Calculated properties

Compound  Symmetry  Case  Method  Lowest optical phonon frequency at Γ (imaginary shown as negative) [1/cm]
CaC2  I4/mmm  +0.8% biaxial strain in the (100) plane  DFT (r2SCAN)  233.4